{"formula": "AlLuO3", "sg": "R-3c", "xc": "PBEsol+U+D4", "volume [Å³/atom]": 9.7}
{"formula": "GaZn2AuSr", "sg": "I4mm", "xc": "MACE-MPA-0 (machine-learned potential)", "elastic constant C44 [GPa]": 25.56, "Poisson's ratio (Hill average)": 0.342, "longitudinal speed of sound in a polycrystal [km/s]": 3.228, "transverse speed of sound in a polycrystal [km/s]": 1.580, "elastic Debye temperature [K]": 189.7}
{"formula": "CaIrO3-type MgGeO3", "case": "(010) in-plane biaxial strain of +1%", "xc": "r²SCAN", "lowest optical phonon at the zone centre (negative if imaginary) [cm⁻¹]": 116.6, "mean electronic relative permittivity": 3.688, "long-wavelength refractive index (mean over directions)": 1.921, "expt.": "unstrained MgGeO3 (phase not stated): refractive index 1.759 (at 589 nm, greatest principal value)"}
{"formula": "TaNb2Au6In3", "sg": "Cmmm", "xc": "r²SCAN", "lowest optical phonon at the zone centre (negative if imaginary) [cm⁻¹]": 59.38}
{"formula": "ordered ZnS0.5Se0.5", "sg": "P3m1", "case": "uniaxial strain ε = +1.5% along [0001]", "xc": "r²SCAN", "lattice constant a [Å]": 3.887, "lattice constant c [Å]": 6.508, "density [g/cm³]": 4.715, "mean distance to the nearest neighbour [Å]": 2.374, "shortest distance from S to its first shell of neighbours [Å]": 2.350, "longest distance from S to its first shell of neighbours [Å]": 2.370}
{"formula": "AgF", "sg": "P63/mmc", "case": "(0001) in-plane biaxial strain of -1.2%", "xc": "HSE06", "remark": "doubtful: it relaxed to a cell whose proportions differ from the given one's by over 8%", "lowest optical phonon at the zone centre (negative if imaginary) [cm⁻¹]": 59.85}
{"formula": "ordered Ta0.5Nb1.5Se", "sg": "P4mm", "case": "biaxially strained by +3% in the (001) plane, cell otherwise fixed", "xc": "vdW-DF3-opt2", "density of states within about 0.2 eV of the Fermi level [states/eV per atom]": 0.579, "energy relative to the unstrained cell [meV/atom]": 34.57, "mean in-plane stress, positive in tension [GPa]": 9.437}
{"formula": "GaHg3Sr", "sg": "I4mm", "case": "uniaxial strain ε = +0.75% along [100]", "xc": "HSE06", "density of states within about 0.2 eV of the Fermi level [states/eV per atom]": 0.377, "energy relative to the unstrained cell [meV/atom]": 0.328, "uniaxial stress, positive in tension [GPa]": 0.464}
{"formula": "1T-PtS2", "sg": "P-3m1", "case": "+3% biaxial strain in the (10-10) plane, other dimensions held", "xc": "GFN1-xTB (tight binding)", "lowest optical phonon at the zone centre (negative if imaginary) [cm⁻¹]": 194.2}
{"formula": "ScTi2InC", "sg": "P4/mmm", "xc": "LDA", "density of states within about 0.2 eV of the Fermi level [states/eV per atom]": 0.651}
{"formula": "ZnBeSTe", "sg": "R3m", "case": "uniaxial strain ε = +0.8% along [0001]", "xc": "mBEEF", "energy relative to the unstrained cell [meV/atom]": 0.692, "uniaxial stress, positive in tension [GPa]": 1.077}
{"formula": "CuSiO3", "sg": "Pmma", "case": "-0.5% biaxial strain in the (001) plane", "xc": "PBEsol+SOC", "remark": "not the ground state", "net magnetic moment [μB/atom]": 0.20}